First-principles data

We ran r2SCAN+U on CuO8P2V (P21/m) and found that its shear modulus is 44 GPa and its Young's modulus is 104 GPa.